Ti$_{3}$Ir$_{2}$Pd [P4/mmm] by r2SCAN meta-GGA => DOS within ~0.2 eV of E$_{F}$ 1.038 states/eV per atom, polarization-averaged intraband plasma energy 4.635 eV, Drude ħω_p (ab-plane component) 5.019 eV, Drude plasma energy ħω_p along the c axis 3.752 eV, ρ × λ (directional average) 8.872 10⁻¹⁶ Ω m², ρλ figure of merit for basal-plane transport 7.509 10⁻¹⁶ Ω m²
Ti$_{4}$TaV$_{3}$Mn$_{2}$ [Amm2], +3% uniaxial strain along [100] by HSE03+SOC => calculated electronic band gap 0.00 eV
Ta$_{3}$WNi$_{2}$ [Fmm2] by PBEsol+DMFT => largest long-lived d-shell local moment in the paramagnetic state 0.048 μB, max. instantaneous d moment 1.087 μB, QP mass enhancement 1.064
HfNbN$_{2}$ [Pmma] by DFT (PBEsol) (remark: without LO-TO splitting) => highest phonon wavenumber at q = 0 (without LO–TO splitting) 668 cm-1
Hf$_{2}$ZnIn [P4/mmm] by r2SCAN meta-GGA => DOS within ~0.4 eV of E$_{F}$ 0.737 states/eV per atom, ω$_{max}$(Γ) of the simulation cell 185.6 cm-1
Sc$_{3}$Ru$_{2}$Al [P4/mmm] by optPBE-vdW => volume 17.7 Å3/atom
TiV$_{2}$C$_{2}$ [R$\bar{3}$m] by r2SCAN+rVV10+SOC => calculated electronic band gap 0.00 eV
Ta$_{2}$CrIr [P4/mmm] by PBEsol+DMFT => largest long-lived d-shell local moment in the paramagnetic state 0.043 μB, max. instantaneous d moment 1.735 μB, QP mass enhancement 1.030
ordered PbHf$_{0.5}$Zr$_{0.5}$O$_{3}$ [P1], at 6 GPa by HSE06 hybrid DFT => min. optical phonon freq. at Γ (imag. as negative) 30.65 cm-1
KIF$_{2}$ [P6$_{3}$/mmc] by PBEsol+D3(BJ) (remark: without LO-TO splitting) => highest phonon wavenumber at q = 0 (without LO–TO splitting) 476 cm-1
In6GaAs3Sb4 [Cm], at 4 GPa by r2SCAN meta-GGA => min. optical phonon freq. at Γ (imag. as negative) 29.42 cm-1
NaLuBi$_{2}$O$_{6}$ [R3] by WC => calculated electronic band gap 0.46 eV